Simulation summary

According to vdW-DF, ordered Mo₀.₅W₀.₅SSe (No. 187) has a reciprocal of the direction-averaged inverse hole effective mass of 0.749 m_0. According to optB86b-vdW, vanadium chromium sulfide (VCrS₄) (No. 187) (in the MoCrS₄ lattice) has a magnetic moment of 0.1 μB per atom. At the PBEsol level, magnesium copper oxide (MgCuO₂) (No. 187) shows a DOS near EF (about ±0.2 eV) of 0.460 states/eV per atom and an average electron speed at the Fermi level of 2.905 10⁵ m/s. According to HSE06, a nanosheet of ordered Sn₀.₅Ge₀.₅Bi₂Te₄ has an ionisation energy of 5.3 eV. According to PBEsol, ordered Sc₀.₅In₀.₅N (No. 6) (under uniaxial strain of -1.5% in the [100] direction) has a unit-cell parameter a of 5.517 angstrom, a lattice parameter b of 3.256 angstrom, a unit cell dimension c of 7.882 angstrom, a ρ of 6.607 g/cm^3, an average nearest-neighbour interatomic distance of 2.239 angstrom and a d_min(N–first shell) of 2.190 angstrom. At the r2SCAN level, ordered Sn₀.₅GeSi₁.₅N₄ (No. 5) (remark: doubtful) shows a formation enthalpy of -0.6 eV per atom. At the PBE level, K₂TaSbO₆ (No. 123) (remark: without LO-TO splitting) shows a maximum zone-center phonon frequency (no LO-TO splitting) of 769 cm-1. According to Stillinger-Weber (force field), ordered Hg₀.₅Zn₀.₅S₀.₂₅Se₀.₇₅ (No. 6) has a compression modulus of 66 GPa. At the PET-OMAD-S (machine-learned potential) level, GeSi₂C₃ (No. 156) (remark: doubtful: it includes the strain energy of another functional's geometry) shows a formation enthalpy of 0.5 eV per atom. At the MACE-MPA-0 (machine-learned potential) level, TaSiC₂ (No. 156) (remark: without LO-TO splitting) shows a maximum zone-center phonon frequency (no LO-TO splitting) of 593 cm-1. According to non-SCC DFTB (tight binding), silica (SiO₂) (No. 46) (under uniaxial strain of +1.5% in the [100] direction) has an energy relative to the unstrained structure of 0.457 meV per atom and an applied uniaxial stress (σ > 0 for tension) of 0.643 GPa. At the PBEsol+U level, ordered Sn₀.₅Ge₀.₅TiO₄ (No. 143) (remark: doubtful) shows a reciprocal of the direction-averaged inverse hole effective mass of 3.218 m_0.